Computed values

r²SCAN gives monoclinic (P21/c) Hf0.5Zr0.5O2 with Sc on 6.25% of cation sites and H on 3.12% of anion sites (stress-free, one quasi-random Hf15Zr15Sc2O62H2 cell) an average clamped static dielectric constant of 18.3, a lowest principal low-frequency permittivity at constant strain, electronic plus ionic of 15.4, an intermediate principal value of the clamped static dielectric tensor of 19.1 and a largest eigenvalue of the static dielectric tensor at fixed strain of 20.4.
r2SCAN+rVV10 with PBEsol's Born charges and ε∞ predicts that perovskite BaTiO3 with 2 Na substituting for Ba and 1 O vacancy per 8 formula units (lowest arrangement found, stress-free, space group Pm, pseudocubic axes a ≤ b ≤ c, single domain at 0 K and fixed strain) (remark: this method missed its lab check; a very soft mode makes the permittivity uncertain along one axis; the cell is polar, so this may be a frozen ferroelectric's response; its force constants are noisier than usual) has a directionally averaged static relative permittivity εr of 290, an εs along a of 780, a b-axis static dielectric constant of 61.0 and an εc(0) of 23.0.
LDA predicts that t-ZrO2 (P42/nmc) co-doped on the anion sublattice with 3.12% N and 3.12% Cl (stress-free, Zr32O60N2Cl2 cell) (remark: the same calculation in r2SCAN+rVV10 missed its lab check; the tetragonal cell is distorted, and is tetragonal only on average; linear only in small fields; functionals disagree widely) has an average clamped static dielectric constant of 50.7, a lowest principal low-frequency permittivity at constant strain, electronic plus ionic of 21.5, an intermediate principal value of the clamped static dielectric tensor of 53.2 and a largest eigenvalue of the static dielectric tensor at fixed strain of 77.4.
GGA-PBEsol gives perovskite SrTiO3 with 2 Sr replaced by Na and 2 Ti by Ta in a supercell of 8 formula units (one quasi-random cell, stress-free, space group Cm, pseudocubic axes a ≤ b ≤ c, single domain at 0 K and fixed strain) (remark: the same calculation in r2SCAN+rVV10 missed its lab check; a very soft mode makes the permittivity uncertain along one axis; the cell is polar, so this may be a frozen ferroelectric's response; omits the quantum motion that keeps real SrTiO3 non-polar) a directionally averaged static relative permittivity εr of 106, an εs along a of 75.9, a b-axis static dielectric constant of 121 and an εc(0) of 121.
r²SCAN predicts that ZrO2 in the tetragonal P42/nmc phase with 6.25% barium and 12.5% niobium substitution on the cation sublattice (stress-free, one quasi-random Zr26Nb4Ba2O64 cell) (remark: the same calculation in r2SCAN+rVV10 missed its lab check; the tetragonal cell is distorted, and is tetragonal only on average; the cell is held, and may deform if free) has an average clamped static dielectric constant of 37.3, a lowest principal low-frequency permittivity at constant strain, electronic plus ionic of 20.0, an intermediate principal value of the clamped static dielectric tensor of 38.1 and a largest eigenvalue of the static dielectric tensor at fixed strain of 53.8.
LDA gives rock-salt CaO with 4 Be for Ca in 16 formula units (one quasi-random cell, stress-free, space group P1, pseudocubic axes a ≤ b ≤ c, single domain at 0 K and fixed strain) (remark: the same calculation in r2SCAN+rVV10 missed its lab check) a directionally averaged static relative permittivity εr of 11.1, an εs along a of 10.3, a b-axis static dielectric constant of 11.5 and an εc(0) of 11.5.
HSE predicts that monoclinic ZrO2, space group P21/c, with Ca on 6.25% and Mo on 6.25% of cation sites (stress-free, one quasi-random Zr28Ca2Mo2O64 cell) has an average clamped static dielectric constant of 21.7, a lowest principal low-frequency permittivity at constant strain, electronic plus ionic of 17.1, an intermediate principal value of the clamped static dielectric tensor of 22.6 and a largest eigenvalue of the static dielectric tensor at fixed strain of 25.4.
LDA gives a (001) superlattice of perovskite BaTiO3 and BaSnO3 (1 and 1 cation planes in turn, stress-free, space group Amm2, pseudocubic axes a ≤ b, single domain at 0 K and fixed strain) (remark: the same calculation in r2SCAN+rVV10 missed its lab check) a directionally averaged static relative permittivity εr of 27.7, an out-of-plane static relative permittivity of 27.7, an εs along a of 27.7, a b-axis static dielectric constant of 27.7 and an εc(0) of 27.7.
r2SCAN+rVV10 predicts that monoclinic (P21/c) HfO2 with Al on 3.12% of cation sites and H on 1.56% of anion sites (stress-free, one quasi-random Hf31AlO63H cell) has an average clamped static dielectric constant of 16.9, a lowest principal low-frequency permittivity at constant strain, electronic plus ionic of 14.0, an intermediate principal value of the clamped static dielectric tensor of 17.7 and a largest eigenvalue of the static dielectric tensor at fixed strain of 19.1.
HSE predicts that cation–anion codoped Pca2₁ Hf0.5Zr0.5O2 (Y on 6.25% of cation sites, H on 3.12% of anion sites) (stress-free, one quasi-random Hf15Zr15Y2O62H2 cell) has an average clamped static dielectric constant of 22.5, a long-axis (a) static dielectric constant, strain-clamped of 19.4, a static dielectric constant along b at fixed strain of 23.7 and a κ along the polar axis c (static, fixed strain) of 24.3.
HSE gives 3.12 cat.% Ga + 3.12 cat.% Sc co-doped tetragonal Hf0.5Zr0.5O2 (P42/nmc) with compensating O vacancies on 1.56% of O sites (stress-free, one quasi-random Hf15Zr15GaScO63 cell) (remark: the same calculation in r2SCAN+rVV10 missed its lab check; the tetragonal cell is distorted, and is tetragonal only on average) an average clamped static dielectric constant of 34.4, a lowest principal low-frequency permittivity at constant strain, electronic plus ionic of 19.6, an intermediate principal value of the clamped static dielectric tensor of 36.9 and a largest eigenvalue of the static dielectric tensor at fixed strain of 46.6.
r²SCAN gives the polar orthorhombic Pca21 phase of HfO2 codoped with nitrogen on 1.56% and hydrogen on 1.56% of the anion sites (stress-free, Hf32O62NH cell) an average clamped static dielectric constant of 21.6, a long-axis (a) static dielectric constant, strain-clamped of 19.4, a static dielectric constant along b at fixed strain of 23.0 and a κ along the polar axis c (static, fixed strain) of 22.4.
GGA-PBEsol predicts that tetragonal (P42/nmc) Hf0.5Zr0.5O2 with Ho on 12.5% of the cation sites and compensating vacancies on 3.12% of the O sites (stress-free, one quasi-random Hf14Zr14Ho4O62 cell) (remark: the same calculation in r2SCAN+rVV10 missed its lab check; the tetragonal cell is distorted, and is tetragonal only on average) has an average clamped static dielectric constant of 35.5, a lowest principal low-frequency permittivity at constant strain, electronic plus ionic of 26.4, an intermediate principal value of the clamped static dielectric tensor of 36.7 and a largest eigenvalue of the static dielectric tensor at fixed strain of 43.6.
LDA predicts that 6.25 cat.% Al + 6.25 cat.% Gd co-doped tetragonal HfO2 (P42/nmc) with compensating O vacancies on 3.12% of O sites (stress-free, one quasi-random Hf28Al2Gd2O62 cell) (remark: the same calculation in r2SCAN+rVV10 missed its lab check; the tetragonal cell is distorted, and is tetragonal only on average) has an average clamped static dielectric constant of 27.2, a lowest principal low-frequency permittivity at constant strain, electronic plus ionic of 23.3, an intermediate principal value of the clamped static dielectric tensor of 25.0 and a largest eigenvalue of the static dielectric tensor at fixed strain of 33.3.
GGA-PBEsol predicts that ZrO2 in the tetragonal P42/nmc structure with Al replacing 12.5% of the cations, charge-balanced by vacancies on 3.12% of the O sites (clamped to the polar phase's (111) plane at -2% biaxial strain, in its own lowest orientation, one quasi-random Zr28Al4O62 cell) (remark: the same calculation in r2SCAN+rVV10 missed its lab check; the tetragonal cell is distorted, and is tetragonal only on average) has an average clamped static dielectric constant of 28.3, a static κ normal to the film at fixed strain, fourfold axis about 55° off the film normal of 28.7, a lowest principal low-frequency permittivity at constant strain, electronic plus ionic of 23.4, an intermediate principal value of the clamped static dielectric tensor of 28.8 and a largest eigenvalue of the static dielectric tensor at fixed strain of 32.7.
r²SCAN gives ZrO2 in the tetragonal P42/nmc phase with 6.25% yttrium and 3.12% molybdenum substitution on the cation sublattice (stress-free, one quasi-random Zr29Y2MoO64 cell) (remark: the same calculation in r2SCAN+rVV10 missed its lab check) an average clamped static dielectric constant of 42.1, a lowest principal low-frequency permittivity at constant strain, electronic plus ionic of 21.2, an intermediate principal value of the clamped static dielectric tensor of 50.5 and a largest eigenvalue of the static dielectric tensor at fixed strain of 54.5.